First-principles data

PBEsol gives NaIn2 in Fd-3m, #227 a frequency of the lowest Γ-point optical mode (negative values denote imaginary frequencies) of 27.72 1/cm, a λep of 1.081 and a 300 K electron mean free path of 4.813 nm.